Y4AsP2 (P21/m), zirconium substitutional on yttrium (Zr(Y)) (next to 4 P), 1 out of 16 by HSE06 → energy of substitution 1.06 eV
PtGaS(100) (P21), t_film = 11.0 Å by rev-vdW-DF2 (remark: doubtful: it includes the strain energy of another functional's geometry) → γ_surf 0.75 J/m^2
Sc3InN4 (Cmmm) by r2SCAN+rVV10 → calculated widest DOS gap near the Fermi level EF 1.078 eV, calculated E_LUMO − E_HOMO 1.078 eV
IrPt3(100) (P4/nmm), t_film = 4.1 Å by HSEsol → average DOS within approximately ±0.2 eV of the Fermi level 1.231 states/eV per atom
La2Cu4Ga3Sn (P-4m2), neutral antisite tin on the gallium sublattice (Sn(Ga)) (4-fold site), periodic cell with 30 atoms by HSE06 → average DOS within approximately ±0.4 eV of the Fermi level 0.423 states/eV per atom
Ti2CoCu(110) (Fm-3m), t_film = 6.3 Å by PET-OMat-S (machine-learned potential) → γ_surf 1.57 J/m^2
Zr5TaC2N4 (P-6m2), neutral tantalum vacancy (V(Ta)), periodic cell with 48 atoms by HSE06 → average DOS within approximately ±0.4 eV of the Fermi level 0.202 states/eV per atom
Sr2CuO2ClI (I4mm), (100) surface, 7.9 Å film by HSE06 (remark: doubtful: it includes the strain energy of another functional's geometry) → γ_surf 0.65 J/m^2
CoPSe (P213), neutral selenium vacancy (V(Se)), periodic cell with 48 atoms by PBEsol (remark: doubtful) → calculated widest DOS gap near the Fermi level EF 0.407 eV
Ir3NiSi2 (Pmc21), Ge substituting for Si (next to 9 Ir and 1 Ni), 1 in 8 by r²SCAN → lattice parameter a 3.934 angstrom, b 7.475 angstrom, lattice constant c 5.325 angstrom, average bond length at the dopant site (10 nearest neighbors) 2.619 angstrom, lattice volume change on a per-atom basis 0.887 %
Ir3Ni (P4/mmm), platinum substitutional on nickel (Pt(Ni)), 1 out of 8 by HSE06 → energy of substitution 0.27 eV
Ta2CoSi2 (C2/m), manganese substitutional on cobalt (Mn(Co)), 1 out of 6 by HSE06 → average DOS within approximately ±0.4 eV of the Fermi level 0.336 states/eV per atom